At the r2SCAN meta-GGA level, CaCu8As4 (I4/m) shows an average volume per atom of 15.5 Å³ per atom. At the PET-OMAD-S (machine-learned potential) level, MgCd₅Hg₂Se₈ (Cm) shows an average volume per atom of 28.0 Å³ per atom. At the r2SCAN meta-GGA level, Zn₂TaN₃ (Cmc2₁) shows an average volume per atom of 12.6 Å³ per atom. According to SevenNet-l3i5 (machine-learned potential), LaSn (Cmcm) has an average volume per atom of 32.5 Å³ per atom. According to r2SCAN meta-GGA, LaScPd2Ga2 (P-3m1) has an average volume per atom of 20.1 Å³ per atom. At the MACE-MPA-0 (machine-learned potential) level, MnAu2Sn6 (Immm) (remark: doubtful: it relaxed to a cell whose proportions differ from the given one's by over 8%) shows an average volume per atom of 25.1 Å³ per atom. According to HSE06 hybrid DFT, Sc₂IrNi₂Pt (C2/m) has an average volume per atom of 15.1 Å³ per atom. At the r2SCAN meta-GGA level, SrAuO₂ (R3̄m) shows an average volume per atom of 19.9 Å³ per atom. At the GGA-PBEsol level, Fr₂PdH₆ (Fm3̄m) shows an average volume per atom of 20.4 Å³ per atom. At the PET-OMat-S (machine-learned potential) level, Ta₃NbPt₈ (Immm) shows an average volume per atom of 16.5 Å³ per atom. At the rev-vdW-DF2 level, W₂ReMo₂S₆Se₄ (Cm) shows an average volume per atom of 18.9 Å³ per atom. At the r²SCAN+rVV10 level, V₄W₃Mn (P4/mmm) shows an average volume per atom of 13.7 Å³ per atom. At the EAM (force field) level, AuAl (I4/mcm) shows an average volume per atom of 25.1 Å³ per atom. According to GGA-PBEsol, Ti₃Sn (Pm3̄m) has an average volume per atom of 17.4 Å³ per atom. At the r2SCAN meta-GGA level, CoCu₅Al (R3m) shows an average volume per atom of 11.9 Å³ per atom. According to HSE06 hybrid DFT, Mg₅S₄Se (I4/mmm) has an average volume per atom of 18.1 Å³ per atom. According to r2SCAN meta-GGA, TaMo5W3 (Imm2) has an average volume per atom of 16.0 Å³ per atom. At the GGA-PBEsol level, SrCaAg3 (Cmcm) shows an average volume per atom of 25.7 Å³ per atom. According to HSE06 hybrid DFT, rubidium trichlorostannate (RbSnCl₃) (P2₁/m) has an average volume per atom of 35.3 Å³ per atom. According to GGA-PBEsol, alpha-dimagnesium tricarbide has an average volume per atom of 12.5 Å³ per atom. According to SevenNet-l3i5 (machine-learned potential), Hf3RhCo2 (Cmmm) has an average volume per atom of 16.3 Å³ per atom. According to r2SCAN meta-GGA, TaNb₃Ru₄ (P4/mmm) has an average volume per atom of 15.9 Å³ per atom. According to r2SCAN meta-GGA, Cs2Sr2STe2 (C2/m) has an average volume per atom of 46.9 Å³ per atom. According to rev-vdW-DF2, Ga₂SeS (P3̄m1) has an average volume per atom of 23.4 Å³ per atom.